{"formula": "Zr₆BiSb", "sg": "Pm3̄, No. 200", "xc": "r2SCAN meta-GGA", "net magnetic moment [μB/atom]": 0.00}
{"formula": "BaTl6", "sg": "R-3", "xc": "r2SCAN meta-GGA", "net magnetic moment [μB/atom]": 0.00}